PET-MAD-S 1.6 (machine-learned potential) run on Zr3Ir2AuAl3 (P-62m), (10-10) surface, 6.3 Å film finished: E_surf = 2.2 J/m²
LDA run on Sc2Zr2Se5S (Pm) (remark: doubtful: it includes the strain energy of another functional's geometry) finished: heat of formation = -1.6 eV per atom
r²SCAN-L run on Pt4PdS8 (R-3m), neutral S monovacancy (V(S)) (3-fold site), 26-atom simulation cell finished: density of states within about 0.4 eV of the Fermi energy = 0.364 states/eV per atom
HSE06 run on Sc5GaTe4(100) (I4/m), 9.1 Å slab (remark: doubtful: it includes the strain energy of another functional's geometry) finished: E_surf = 0.9 J/m²
rVV10 run on In2ZrSe3 (P21/m), sheet, 2 layers finished: energy of cleavage = 0.5 J/m²
rev-vdW-DF2 run on Sc3RhIn3Sn2 (P-62m) finished: density of states within about 0.2 eV of the Fermi energy = 0.375 states/eV per atom
PET-MAD-S 1.6 (machine-learned potential) run on Sc4Te3Se (C2/m) finished: modulus of rigidity (Hill average) = 34.02 GPa, Young's modulus (Voigt–Reuss–Hill average) = 87.63 GPa, highest zone-center phonon frequency of the computed cell = 233.1 1/cm, mixing enthalpy with respect to P63/mmc ScTe and P63/mmc ScSe = 30.13 meV per atom, isotropic Poisson ratio (VRH) = 0.288, longitudinal sound speed in the polycrystalline material = 4.560 km/s
PBEsol run on triclinic CuWO4, Ta on the Cu site (Ta(Cu)), 1/4 substitution (remark: not the ground state) finished: density of states within about 0.4 eV of the Fermi energy = 0.201 states/eV per atom, net μ_spin per cell = 0.000 μ_B, largest local spin magnetic moment μ_spin = 0.000 μ_B